| compound | system | theory | remark | result |
|---|---|---|---|---|
| Mn_6 cluster on α-cristobalite SiO<sub>2</sub>(101) (2.4 OSiMe3/nm², 2.4 OH/nm²) | most stable three-dimensional or standing geometry | r2SCAN+rVV10 | may include a change of the surface itself; an atom lies within the surface; its magnetic state differs between methods | smallest Mn-Mn separation within the cluster 2.57 Å; shortest distance to a surface O atom 2.17 Å; q<sub>B</sub>(cluster) 0.45 e; cluster net spin magnetic moment from Hirshfeld analysis 25.7 Bohr magnetons; adhesion energy of the cluster to the support, without cluster relaxation energy (positive = attractive) 1.16 eV |
| a 6-atom Mn cluster on bare RuAl(110) | lowest flat-lying form | PBEsol | - | smallest Mn-Mn separation within the cluster 2.40 Å; shortest distance to a surface Ru atom 2.41 Å; q<sub>B</sub>(cluster) 1.04 e; cluster net spin magnetic moment from Hirshfeld analysis 7.7 Bohr magnetons; adhesion energy of the cluster to the support, without cluster relaxation energy (positive = attractive) 17.27 eV |
| a 6-atom Mn cluster on Ru(0001), with a quarter layer of O in hcp hollows (2×2) | lowest heaped or upright form | r2SCAN+rVV10 | the slab's magnetism may be an artefact | smallest Mn-Mn separation within the cluster 2.46 Å; shortest distance to a surface O atom 1.91 Å; q<sub>B</sub>(cluster) 2.63 e; cluster net spin magnetic moment from Hirshfeld analysis 9.8 Bohr magnetons; adhesion energy of the cluster to the support, without cluster relaxation energy (positive = attractive) 12.67 eV |
| Mn_4 on OH-covered monoclinic HfO<sub>2</sub>(-111) (terminal OH: 2.3 nm⁻², bridging OH: 2.3 nm⁻²) | most stable flat-lying geometry | r2SCAN+rVV10 | - | smallest Mn-Mn separation within the cluster 2.54 Å; shortest distance to a surface O atom 2.05 Å; q<sub>B</sub>(cluster) 1.13 e; cluster net spin magnetic moment from Hirshfeld analysis 8.8 Bohr magnetons; adhesion energy of the cluster to the support, without cluster relaxation energy (positive = attractive) 4.58 eV |